Crystal; System; Method; Remark; Log10 of an upper bound on the rate constant in cm³ molecule⁻¹ s⁻¹ (100 °C, high-pressure limit); Log10 of an upper bound on the rate constant in cm³ molecule⁻¹ s⁻¹ (200 °C, high-pressure limit); Log10 of an upper bound on the rate constant in cm³ molecule⁻¹ s⁻¹ (300 °C, high-pressure limit); Log10 of an upper bound on the rate constant in cm³ molecule⁻¹ s⁻¹ (400 °C, high-pressure limit)
the gas-phase ligand exchange HfF4 + Al(CH3)2Cl → HfClF3 + Al(CH3)2F; -; collision-limit rate theory on PW6B95-D3(BJ)//ωB97X-D3(BJ); "not checked against measurements; no saddle was found, and the real rate may be far lower; the pair may be trapped as a complex"; -9.6; -9.6; -9.5; -9.5
gas-phase ligand exchange AlH(CH3)2 + AlH(CH3)2 → AlH2(CH3) + Al(CH3)3; -; collision-limit rate theory on PW6B95-D3(BJ)//ωB97X-D3(BJ); "not checked against measurements; no saddle was found, and the real rate may be far lower; the pair may be trapped as a complex"; -10.2; -10.2; -10.1; -10.1
metathesis reaction MoBr4 + BH3 → MoHBr3 + BH2Br in the gas phase; -; collision-limit rate theory on CCSD(T)//ωB97X-D3(BJ); "not checked against measurements; no saddle was found, and the real rate may be far lower"; -11.6; -10.7; -10.1; -9.7
gas-phase oxidative addition of HI to Ru(dmbd)(CO)2 to give RuH(dmbd)I(CO)2; dmbd: 2,3-dimethylbutadiene; collision theory for hard spheres 5 Å across; "not checked against measurements; no saddle was found, and the real rate may be far lower; may be far slower at low pressure"; -9.6; -9.6; -9.5; -9.5
the gas-phase abstraction SiH4 + Br → SiH3 + HBr; -; collision-limit rate theory on PW6B95-D3(BJ)//ωB97X-D3(BJ); no saddle was found, and the real rate may be far lower; -10.2; -9.7; -9.5; -9.3
metathesis reaction ScBr3 + Al(CH3)3 → Sc(CH3)Br2 + Al(CH3)2Br in the gas phase; -; collision-limit rate theory on r2SCAN-D4//ωB97X-D3(BJ); "not checked against measurements; no saddle was found, and the real rate may be far lower; the pair may be trapped as a complex"; -14.8; -13.3; -12.4; -11.7
gas-phase proton-transfer reaction ZrCl4 + HCOOH → Zr(HCOO)Cl3 + HCl; -; collision-limit rate theory on r2SCAN-D4//ωB97X-D3(BJ); "the same calculation in ωB97M-V missed its lab check on rates; no saddle was found, and the real rate may be far lower"; -10.1; -10.0; -10.0; -9.9
metathesis reaction ScCl3 + Zn(C2H5)2 → Sc(C2H5)Cl2 + Zn(C2H5)Cl in the gas phase; -; collision-limit rate theory on r2SCAN-D4//ωB97X-D3(BJ); "not checked against measurements; no saddle was found, and the real rate may be far lower"; -13.8; -12.8; -12.1; -11.6
the gas-phase ligand exchange TiF4 + AlI3 → TiF3I + AlFI2; -; collision-limit rate theory on CCSD(T)//ωB97X-D3(BJ); "not checked against measurements; no saddle was found, and the real rate may be far lower"; -9.7; -9.6; -9.6; -9.5
gas-phase proton-transfer reaction CoCl2 + HI → CoClI + HCl; -; collision-limit rate theory on ωB97M-V//ωB97X-D3(BJ); "this method missed its lab check on rates; no saddle was found, and the real rate may be far lower"; -9.6; -9.5; -9.5; -9.5
the gas-phase ligand exchange HfF4 + TiCl4 → HfClF3 + TiCl3F; -; collision-limit rate theory on CCSD(T)//ωB97X-D3(BJ); "not checked against measurements; no saddle was found, and the real rate may be far lower"; -9.8; -9.7; -9.7; -9.6
gas-phase reaction HfCl4 + Si(NH2)(OSiH3)3 → Hf(NHSi(OSiH3)3)Cl3 + HCl; "second reactant: a molecular model of an amino group on oxide; surface modeled: silicon oxynitride"; collision-limit rate theory on ωB97M-V//ωB97X-D3(BJ); "not checked against measurements; no saddle was found, and the real rate may be far lower; the pair has a much lower bound form, so the molecule may stay on the site instead; the new group bends back onto the metal, which a surface may not allow; a second search found a slower path, over a saddle"; -15.2; -14.6; -14.1; -13.8
the gas-phase ligand exchange TiBr4 + AlCl3 → TiBr3Cl + AlBrCl2; -; collision-limit rate theory on CCSD(T)//ωB97X-D3(BJ); "not checked against measurements; no saddle was found, and the real rate may be far lower"; -9.8; -9.7; -9.6; -9.6
metathesis reaction NbF5 + BH3 → NbHF4 + BH2F in the gas phase; -; collision-limit rate theory on r2SCAN-D4//ωB97X-D3(BJ); "not checked against measurements; no saddle was found, and the real rate may be far lower"; -11.2; -10.5; -10.1; -9.8
metathesis reaction ZrF4 + BH3 → ZrHF3 + BH2F in the gas phase; -; collision-limit rate theory on PBE0-D3(BJ)//ωB97X-D3(BJ); "not checked against measurements; no saddle was found, and the real rate may be far lower"; -17.7; -15.6; -14.3; -13.3
the gas-phase oxidative addition Ir(C2H4)Cp + SiH2Cl2 → IrH(SiHCl2)(C2H4)Cp; -; collision theory for hard spheres 5 Å across; "not checked against measurements; no saddle was found, and the real rate may be far lower; may be far slower at low pressure"; -9.6; -9.5; -9.5; -9.5